{"compound": "polar Pca2₁ HfO2 containing Be on 3.12% of cation sites together with compensating O-site vacancies on 1.56% of O sites", "system": "(001)-oriented film at +2% biaxial strain, single Hf31BeO63 special quasirandom structure", "method": "r2SCAN+rVV10", "mean Born effective charge of Be [e]": 1.95, "mean Born effective charge of Hf [e]": 5.18, "mean Born effective charge of O [e]": -2.58}